{"formula": "AlN", "case": "defect pair of B at the Al position and B at the Al position (B(Al)–B(Al)), charge +1, spin 1/2, about C1 symmetry, nucleus: N with 1 B at 1.60 Å and 2 Al at 1.94 to 1.96 Å, with the most spin", "xc": "DD-PBE0 on HSE06 geometries", "isotropic hyperfine parameter A_iso of ¹⁴N [MHz]": 27.4, "¹⁴N anisotropic hyperfine constant b (A∥ = a + 2b) [MHz]": 37.7, "¹⁴N nuclear quadrupole coupling constant [MHz]": 4.92, "atomic spin population (Voronoi partitioning) [electrons]": 0.806}